Calculated properties

With r2SCAN, we obtain for Ir11Zn6B6 in #47 a calculated SOC-corrected band gap of 0.00 eV.